First-principles data

| crystal | case | functional | remark | log10 of the reactive sticking coefficient at 300 °C, neglecting site blocking by the layer |
|---|---|---|---|---|
| reaction Mo(PhEt)2* → Mo(PhEt)* + PhEt* on Mo(110) precovered with 4.6 H per nm² | 1.75 nm² cell, PhEt: ethylbenzene | harmonic transition-state theory on RPBE//rev-vdW-DF2 | the path may rise further; any barrier to entering the layer is left out; only an estimate, as no saddle converged; may be too fast, as any rise to the separated fragments isn't counted | -18.6 |